crystal & space group & system & functional & remark & ionization potential (IP) [eV] \\
\hline
Br$_2$S$_2$Zr & - & ultrathin sheet & r2SCAN meta-GGA & - & 6.44 \\
Br$_5$PRb$_2$ & - & thin film exposing the (100) face, thickness t ≈ 12 Å (ordered-cell indices), Cl substitution at the outermost Br sites & DFT (PBEsol) & - & 5.58 \\
Ba$_2$Se$_3$ & P-1 & (001) slab, d$_{slab}$ = 6.5 Å & HSE06 hybrid DFT & - & 4.41 \\
As$_4$In$_5$P & Imm2 & (100) slab, d$_{slab}$ = 4.3 Å & HSE06 hybrid DFT & - & 5.59 \\
AuCoO$_2$ & R-3m & (11-20) slab, d$_{slab}$ = 12.9 Å & HISS & - & 4.95 \\
MoS$_2$Se$_2$W & P2/m & ultrathin sheet, N = 2 layers & r2SCAN+D3(BJ) & - & 4.79 \\
CrOCl (chromium(III) oxide chloride) & Pmmn & ultrathin sheet, N = 2 layers & r2SCAN meta-GGA & - & 6.44 \\
KLiTe$_2$Zn & C2/m & (100) slab, d$_{slab}$ = 18.0 Å & DFT (PBEsol) & - & 4.17 \\
F$_2$I$_2$O$_6$Sn & P2$_1$ & ultrathin sheet, 1 monolayer & optB88-vdW & - & 8.05 \\
CsClF & I4/mmm & (110) surface, 9.0 Å film & DFT (PBEsol) & - & 6.05 \\
tetragonal Tl2MgSiTe4 & I-42m & (100)-oriented surface, d_slab = 16.7 Å & WC & - & 5.46 \\
stannite Ag2CdGeSe4 & I-42m & (100) surface, 11.7 Å film & DFT (PBEsol) & - & 5.87 \\
HfS$_3$Se$_3$Zr$_2$ & R3 & ultrathin sheet, N = 3 layers & rVV10 & doubtful & 5.97 \\
chalcopyrite CdSb$_2$Sn & - & (110) slab, d$_{slab}$ = 9.2 Å & HSE06 hybrid DFT & - & 4.92 \\
O$_5$RbSr$_2$Ta & Immm & (100) slab, d$_{slab}$ = 8.0 Å & DFT (PBEsol) & - & 3.64 \\
CsS$_3$V & - & thin film exposing the (100) face, thickness t ≈ 10 Å (ordered-cell indices), Se substitution at the outermost S sites & DFT (PBEsol) & - & 4.36 \\